Simulation summary

## BiSSbTe<sub>2</sub>, neutral antimony-on-tellurium antisite (next to 2 Bi and 1 Sb) in a sheet, 20-atom cell, from the pure elements
optB88-vdW results
remark: doubtful: it includes the strain energy of another functional's geometry
formation energy: 1.36 eV

## rock-salt scandium(III) nitride [Fm-3m, No. 225], (1 1 0) surface, 12.7 Å film
MACE-MPA-0 (machine-learned potential) results
surface energy: 2.54 J/m2

## ordered GaSe<sub>0.75</sub>S<sub>0.25</sub> [Cm, No. 8], atomically thin sheet, 1 layer
rVV10 results
mean electron effective mass: 0.17 m_e

## AsMg<sub>2</sub>Na<sub>2</sub>Sb [Pmma, No. 51], substitutional tellurium impurity at the antimony site, 1 in 4
DFT-PBEsol results
substitution energy: 0.13 eV